| Crystal | Case | Method | Remark | Isotropic ¹⁸⁹Os hyperfine coupling a [MHz] |
|---|---|---|---|---|
| MgO | Os substitutional on Mg, charge -1, spin 1/2, about D4h symmetry, nucleus: Os with 6 O at 2.19 to 2.43 Å, part of the defect and with the most spin | PBEsol on HSE06 geometries | transition-metal guests' couplings missed their lab check; much of the isotropic part may be the PAW potential's error; the PAW potential made test molecules' isotropic parts too large; the orbital term is left out, and may be large; the isotropic part lacks core polarization | 1167 |